Calculated properties

Crystal, Space group, Method, Result
AuCuSe2S2, "P21/m, No. 11", r2SCAN meta-GGA, computed least direct gap 0.90 eV; computed band gap with spin-orbit coupling 0.42 eV
GaNiY4, "P21/m, No. 11", r2SCAN meta-GGA, volume 26 Å³/atom
Pt2Fe, "Immm, No. 71", r2SCAN meta-GGA, bulk modulus 230 GPa
ordered LaCu2As0.5P1.5, "P-4m2, No. 115", r2SCAN meta-GGA, formation energy -0.8 eV/atom